{"formula": "the intermediate in the aqueous cleavage of the B-O bond of [B(OH)3-OH]⁻ by HF", "case": "3 further explicit waters, etchant at 1 mol/L, dissociative path; at this point: with the bond broken and nothing in its place", "xc": "ωB97M-V/SMD//B3LYP-D4", "intrinsic atomic orbital (IAO) charge on the B center [e]": 0.96, "intrinsic atomic orbital (IAO) charge of the departing oxygen [e]": -0.80}
{"formula": "second transition state in the aqueous cleavage of the B-F bond of [B(OH)3-F]⁻ by OH⁻", "case": "3 further explicit waters, etchant at 1 mol/L, dissociative path; at this point: B-O forms and H transfer", "xc": "ωB97M-V/SMD//B3LYP-D4", "remark": "continuum solvation is poor at so high a charge", "intrinsic atomic orbital (IAO) charge on the B center [e]": 0.90, "intrinsic atomic orbital (IAO) charge of the departing fluorine [e]": -0.74, "Wiberg index of the developing B···O bond": 0.31}